Simulation summary

| Compound | System | Theory | Remark | Quadrupole coupling C_Q of ¹¹⁵In [MHz] |
|---|---|---|---|---|
| amorphous multicomponent oxide with In, Ga and Zn cations in a mole ratio of 4:1:1 | In atom (bonded to 5 O; 2.80 Å from the defect) at interstitial H (charge +1; as a hydroxyl; nearest metals Ga at 2.7 Å, Ga at 2.7 Å, In at 2.8 Å, In at 2.8 Å and In at 3.0 Å) | HSE06 on r²SCAN geometries | such values missed their lab check, which had only other elements; a learned potential made the glass | 170 |
| amorphous indium-gallium oxide (3:1 In:Ga) | In atom (bonded to 6 O at 2.10 to 2.26 Å), quenched structure 7, no defects | HSE06 on r²SCAN geometries | such values missed their lab check, which had only other elements; a learned potential made the glass; the sign means little, as η is near 1 | -83 |